Calculated properties

[vdW-DF3-opt2] ZrTiGe2O8 (I-4): mixing energy relative to ZrGeO₄ and TiGeO₄ in the I41/a structure = 16.01 meV atom⁻¹